crystal	symmetry	system	functional	remark	result
cubic CoSi (cobalt monosilicide)	P2_13	freestanding 0.44-nm-thick (100)-oriented thin film, 8-atomic-layer slab, Co/Si termination on both sides, each cleaved 0.87 Å above the next Co/Si layer, in-plane current along the more conductive <100> direction at 300 K, from atomic-sphere projections	r2SCAN	the relaxation wasn't fully converged; magnetic here, unlike the bulk, perhaps spuriously; functionals differ widely on its moments	layer-resolved ballistic conductance fraction (layer 1 from the top, Co plane) 18.6 %; layer-resolved ballistic conductance fraction (layer 2 from the top, Si plane) 2.5 %; layer-resolved ballistic conductance fraction (layer 3 from the top, Si plane) 1.9 %; layer-resolved ballistic conductance fraction (layer 4 from the top, Co plane) 28.3 %; layer-resolved ballistic conductance fraction (layer 5 from the top, Co plane) 25.8 %; layer-resolved ballistic conductance fraction (layer 6 from the top, Si plane) 2.1 %
gas-phase ion-pair formation e⁻ + RhCp(PF3) → Rh(PF3)⁺ + Cp⁻ + e⁻	-	-	ωB97M-V//ωB97X-D3(BJ)	not checked against measurements; a ground state's spin is unsure	thermodynamic threshold (T = 0 K) 8.76 eV
isolated slab with 6 metal-atom layers built from bulk P42/nmc Hf0.5Zr0.5O2 in the (001) orientation	-	indexed with a = 3.6 Å, b = 3.6 Å, c = 5.2 Å, Hf and Zr on alternating planes, each surface with 1 × (2 F in place of one O) per 26 Å²	r2SCAN+rVV10	not checked against measurements; the film left that phase as it relaxed, and what it became depends on the search	slab excess energy over the bulk crystal and isolated HF and H2O at 0 K, divided by the combined area of both faces -0.130 J m-2; E_form referenced to monoclinic P21/c bulk and free molecular HF and H2O at 0 K 59.9 meV per cation; ΔE_rxn per O exchanged for 2 F (clean-slab reference, HF consumed, H2O formed, negative if favored) -2.931 eV; absolute vacuum-level difference between the two surfaces 0.00 eV
free pair of neutral oxygen and sodium atoms	-	vs. E_cm, classical scattering on the repulsive part of V(r), lowest state found	scalar-relativistic Hartree-Fock	not checked against measurements	MTCS at 100 eV 1.69 Å²; MTCS at 300 eV 0.874 Å²; MTCS at 1000 eV 0.381 Å²; MTCS at 3000 eV 0.140 Å²